| Formula | System | Theory | Remark | Result |
|---|---|---|---|---|
| chlorinated monoclinic HfO2(-111), with 9.2 Cl per nm² | reaction Hf(hfac)* + Cl* + Hhfac(g) → Hf(hfac)2* + HCl(g) at a top Hf atom (originally bonded to 4 O and 3 Cl), 1.31 nm² cell | rev-vdW-DF2//r2SCAN+rVV10 | not checked against measurements; includes the strain of a crowded layer; may include a rearrangement of the surface | energy change on ligand uptake -0.19 eV |
| the gas-phase silylation MoBr4 + Si2H6 → Mo(SiH3)Br3 + SiH3Br | - | ωB97X-D3(BJ) | - | Mo–Br bond distance (reacting bond, first reactant) 2.36 Å; Mayer's bond order for the reacting molybdenum-bromine bond in the first-listed reactant 1.17; Mo partial charge in the first reactant (Hirshfeld scheme) 0.49 e; d(Si–Si) of the reacting bond in the second reactant 2.33 Å; MBO of the reacting Si–Si bond in reactant 2 0.95; net atomic charge of the reacting Si in reactant 2 by Hirshfeld partitioning 0.2 e |